DFT results

## RuOF4* + H* → RuOF3* + HF* on Ru(0001) (11.8 H/nm² precoverage), surface cell area 1.02 nm²
r2SCAN+rVV10//rev-vdW-DF2 results
remark: the same calculation in rev-vdW-DF2 missed its lab check on clean surfaces' barriers; the barrier may be too low, as DFT didn't follow the whole path; DFT didn't follow the whole path
transition-state energy relative to the separately adsorbed reactants: 1.09 eV

## hexagonal niobium nitride (NbN) (P-6m2), Mn diffusing by the vacancy mechanism, substitutional on the N site, paired with V_N
optB86b-vdW on r2SCAN geometries results
remark: the same calculation in r2SCAN missed its lab check; an upper bound; a lower path may be missing
activation energy for diffusion with a frozen-in vacancy concentration: 2.56 eV